Calculated properties

compound  symmetry  case  theory  calculated smallest direct gap [eV]  experiment
monoclinic In₂Ge₂O₇  -  -  GW (G₀W₀@PBE)  3.233  band gap 4.43 eV
monoclinic TaNbO₅  P2/m, #10  -  HSE06@PBE  3.820  -
tetragonal Ge₃Si  P4̄m2, #115  uniaxially strained by +0.75% along [100]  TASK  1.135  -
SnGeHf2O6  -  sheet  PBE0@PBE  5.416  -
monoclinic B₃Al₅N₈  Pm, #6  -  PBE  3.856  -
InS  -  freestanding sheet  HSEsol  2.946  -
tetragonal SnSi₄Ge₅  I4̄m2, #119  uniaxially strained by +1% along [110]  HSE06  0.790  -
orthorhombic BaTiO₃  Amm2, #38  -  HSE06  3.936  BaTiO3 (tetragonal, P4mm): smallest direct gap 3.05 eV (single crystal, 298 K, from k^2 extrapolation, optical absorption edge)
NbW2ReS8  Pmm2  -0.8% uniaxial strain along [001]  rev-vdW-DF2  1.269  -
orthorhombic TaSbO₅  Cmcm, #63  -  PBEsol  0.941  -
rhombohedral Na₂TaNbO₆  R3, #146  -  r²SCAN  3.265  -
rhombohedral SnSi₅C₆  R3, #146  biaxially strained by +1.6% in the (0001) plane  revTPSS  2.687  -